{"formula": "unsupported 5-cation-layer (111) slab cleaved from ferroelectric o-Hf0.5Zr0.5O2 (Pca21)", "case": "polar along c, Hf and Zr ordered in alternate layers, positive face with 4 adsorbed H2O minus 1 H⁺, negative face with 4 adsorbed H2O plus 1 H⁺, all per 45 Å²", "xc": "PBEsol on r2SCAN+rVV10 geometries", "remark": "not checked against measurements; some molecules are loosely bound and turn easily; sensitive to the arrangement of H", "vacuum level at the polarization's positive face minus that at its negative face [eV]": 0.64}
{"formula": "CdTe", "sg": "F-43m", "case": "coherent twin boundary on (111), a rotation twin, under 3% compressive strain along the plane's normal, counting the work against that constant stress, repeated every 36 Å", "xc": "TASK on r2SCAN geometries", "remark": "not checked against measurements; a shift away from the gap comes only from the repetition", "calculated band gap narrowing [eV]": -0.013, "valence band edge relative to the perfect crystal's [eV]": -0.005, "conduction band edge relative to the perfect crystal's [eV]": 0.008}
{"formula": "amorphous In-Ga-Zn oxide (In:Ga:Zn = 5:1:6)", "case": "O atom (neighbours Zn at 1.96 Å (which has 4 O), In at 2.11 Å (6 O), Zn at 2.13 Å (5 O), In at 2.14 Å (4 O); 3.0 Å from the defect) at an O vacancy (charge +1; the missing O was bonded to 3 In and 1 Zn; nearest metals Zn at 1.8 Å, In at 2.3 Å, In at 2.5 Å, In at 2.8 Å and In at 2.9 Å)", "xc": "LAK on r2SCAN geometries", "remark": "a learned potential made the glass; it may ionize in a larger cell; this form is never the stable one in HSE06", "net s spin on the atom (in its PAW sphere) [electrons]": 0.007, "net p spin on the atom (in its PAW sphere) [electrons]": 0.074}
{"formula": "fluorinated wurtzite ZnO(10-10), with 11.9 F per nm²", "case": "band of the symmetric Zn-F stretch of F bonded to two Zn (mixed with the skeletal bend at Zn bonded to two F and two O; 4 modes per cell), cell area 1.3 nm²", "xc": "rev-vdW-DF2", "remark": "not checked against measurements", "infrared intensity (per cell, field normal to the surface) [km/mol]": 150}